Formula & Symmetry & System & Method & Remark & Result \\
\hline
Sn(OMe)4 adsorbed on α-cristobalite SiO2(101) with 4.9 single silanols per nm² & - & molecularly adsorbed at 0.61 per nm² & ωB97M-V//r²SCAN+rVV10 & the same calculation in r2SCAN+rVV10 missed its lab check & adsorption energy (negative if bound) -1.64 eV \\
bare Cu(111) surface & - & reaction C4H9S* → C4H9* + S* at a full inhibitor layer of butanethiol (bound by BuSH → C4H9S* + ½ H2; 6.1 per nm²), 1.48 nm² surface unit cell & optB88-vdW//r²SCAN+rVV10 & r2SCAN+rVV10 missed its lab check on layers' densities and losses; the products may lie far above their lowest places & reaction energy (to the adsorbed products) 1.25 eV \\
excess Cu atom in a SiC:H dielectric with 42% H & - & charge state q = 0, arithmetic mean over cells & DFT (r2SCAN) & the glass is a bond-switching model & net spin moment (at the start of migration) 1 μB; distance from Cu to its nearest atom (at the start of migration) 1.74 Å; strain energy of the glass (at the start of migration) 2.61 eV \\
atomic H adsorbed on Si(111), with one H on each top Si atom & - & coverage of 0.87 nm⁻² & rev-vdW-DF2//r²SCAN+rVV10 & not checked against measurements; at best metastable, as a reacted form is lower in r2SCAN+rVV10; a bond of the surface opens & adsorption energy (negative if bound) -0.91 eV; adsorption energy (against half a free H2 molecule) 1.52 eV \\
cobalt disilicide (CoSi$_2$) & Fm$\bar{3}$m & Al$_\text{Co}$ center, chemical potentials bounded by the elemental phases or spontaneous vacancy formation, competing compounds not considered & RPBE on r²SCAN geometries & not checked against measurements & solution energy (Co-rich, Al from bulk Al) 2.24 eV; solution energy (Si-rich, Al from bulk Al) 1.01 eV \\
clean (0001)-oriented α-Al$_2$O$_3$ surface & - & surface Al atom (bonded to 3 O, and to Cl of the adsorbate; 0.3 Å above the adsorbate-free surface's top heavy atom) beside reacted GeCl4 (split into Cl3Ge (on Al and O) and Cl (on Al)), surface coverage 0.73 nm⁻² & r²SCAN+rVV10 & other products may be lower & shortest bond length Al-O 1.70 Å; longest bond length Al-O 1.72 Å; bond length Al-Cl (to the adsorbate) 2.40 Å \\
monoclinic hafnium(IV) oxide & - & Ni$_\text{Hf}$ center, spin-polarized, total moment 1 μB at charge state -1 and 2 μB at charge state -2 & DD-r²SCAN & the spin is unsure; such values missed their lab check & emission width at 0 K (electron capture at charge -1) 0.62 eV \\
indium gallium zinc oxide (InGaZnO$_4$) & P2/m & Re$_\text{Ga}$ center, Ga and Zn ordered in rows, charge +3, spin 1/2, about Cs symmetry, nucleus: Re with 5 O at 1.79 to 2.08 Å, part of the defect and with the most spin & r²SCAN on HSE06 geometries & transition-metal guests' couplings missed their lab check; the orbital term is left out, and may be large & axial ¹⁸⁷Re hyperfine coupling b (A∥ = a + 2b) -201 MHz \\
gaseous Ni(CO)(PH3) & - & name: carbonyl(phosphine)nickel & ωB97M-V without VV10//ωB97X-D3(BJ) & - & dipole moment 3.73 D \\
two-atom system of uncharged Ne and Xe in free space & - & lowest electronic state found, relative to the separated-atom limit & scalar-relativistic MP2 & the same calculation in r2SCAN missed its lab check on noble gases' repulsion below 80 eV & interaction energy (0.6 Å apart) 614.7 eV; interaction energy (0.7 Å apart) 384.6 eV; interaction energy (0.8 Å apart) 242.2 eV; interaction energy (0.9 Å apart) 151.4 eV; interaction energy (1 Å apart) 95.91 eV; interaction energy (1.1 Å apart) 62.57 eV \\
Ge–Ge bond oxidation by H$_2$O$_2$ in water (GeH(SiH$_3$)$_2$-GeH$_3$ cluster model of SiGe) & - & single-step oxidation in 1 M etchant, 3 extra water molecules treated explicitly & ωB97M-V/C-PCM//B3LYP-D4 & this method missed its lab check & Gibbs energy of the reactant complex relative to the separated reactants (25 °C) 42.4 kJ/mol; Gibbs energy of the product complex relative to the separated reactants (25 °C) -304.6 kJ/mol \\
Al4 Ca1 & I4/mmm & complex of one Ca atom on an Al site and one Al vacancy & r²SCAN + transition-state theory with r²SCAN vibrations & this method missed its lab check on diffusion in compounds & log10 of the defect's own diffusion coefficient in cm²/s at 300 °C (in the basal plane) -14.8 \\
fifth transition state in the aqueous cleavage of the Si-N bond of SiF3-N(SiH3)2 (a cluster model of silicon nitride) by water (helped by ethylenediamine) & - & 3 further explicit waters, etchant at 1 mol/L, associative path; at this point: Si-N breaks & ωB97M-V/SMD//B3LYP-D4 & - & Si-N Wiberg bond order (bond to the leaving group) 0.15; intrinsic atomic orbital charge on the central Si 1.95 e; intrinsic atomic orbital charge on the leaving N -1.16 e \\
cyclo[CH(SiI2)CHCHCHCH] adsorbed on Si-terminated C49-TiSi2(021) (axes a < c < b) & - & - & rev-vdW-DF2 & some starts fell apart, so it may be short-lived & shortest bond from adsorbate Si to surface Ti 2.65 Å; shortest bond from adsorbate Si to surface Si 2.90 Å; shortest bond from adsorbate I to surface Ti 3.08 Å; shortest bond from adsorbate C to surface Si 1.97 Å; longest I-Si bond length within the adsorbate 2.69 Å; Si-C bond length within the adsorbate 1.93 Å \\
wurtzite gallium mononitride & - & Mn$_\text{Ga}$ center, charge +2, spin 1, about C3v symmetry, nucleus: Mn with 4 N at 1.81 Å, part of the defect and with the most spin & DD-PBE0 on HSE06 geometries & - & net spin on the atom (in its Voronoi cell) 2.102 electrons \\
bare Ru(0001) surface & - & reaction Ru(C6H6)(chd) → C12H13Ru* + H* (by C-H scission; Ru(C6H6)(chd) = (benzene)(1,3-cyclohexadiene)ruthenium), 1.01 nm² surface unit cell & r²SCAN+rVV10 & this method missed its lab check on barriers; crowded by its periodic images; the adsorbed molecule has a nearly broken bond & activation barrier (from the adsorbed state) 0.90 eV \\